DFT results

Calculations on potassium aluminum tetrafluoride (No. 127) with LDA yield a theoretical band gap Eg of 7.25 eV.